We ran HSE06 hybrid DFT on Co in an interstitial position in alpha-Al<sub>2</sub>O<sub>3</sub> (charge 0, spin 1/2, about C1 symmetry, nucleus: Al with 6 O at 1.89 to 1.95 Å, 2.31 Å from the atom with the most spin) (remark: this charge is never the stable one; the isotropic part lacks core polarization) and found that its ²⁷Al isotropic hyperfine coupling constant is -13.6 MHz and its ²⁷Al anisotropic hyperfine constant b (A∥ = a + 2b) is 1.25 MHz.